BaSrRh2N2 (space group P-4m2) by r2SCAN (remark: metallic, and in good metals electrons carry most of the heat) => bulk over shear modulus 2.24, longitudinal sound speed 5.03 km/s, transverse sound speed 2.66 km/s, mean sound speed 2.97 km/s, Debye temperature 329 K, minimum lattice thermal conductivity 0.80 W/(m K)
Cs₄NaPu₃O₁₂ (space group Im-3m) by r2SCAN shifted to the HSE06 gap => direct absorption at 589 nm 0.00 per μm, efficiency of an ideal solar cell 0.5 μm thick by direct absorption 11.6 %